First-principles data

With DFT (PBEsol), we obtain for CGe2Si5 (P3m1, no. 156) (remark: without LO-TO splitting) a maximum zone-center phonon frequency (no LO-TO splitting) of 627 cm⁻¹.

Calculations on In4Ga2P3As3 (P3m1, no. 156) with r2SCAN meta-GGA (remark: without LO-TO splitting) yield a maximum zone-center phonon frequency (no LO-TO splitting) of 364 cm⁻¹.

With HSE06 hybrid DFT, we obtain for Ba2AuIn3 (Cm, no. 8) (at p = 8 GPa) a N(E) within ~0.2 eV of E_F of 0.582 states/eV per atom.

Calculations on Mg2NiPd (Fm-3m, no. 225) with optPBE-vdW (remark: without LO-TO splitting) yield a maximum zone-center phonon frequency (no LO-TO splitting) of 293 cm⁻¹.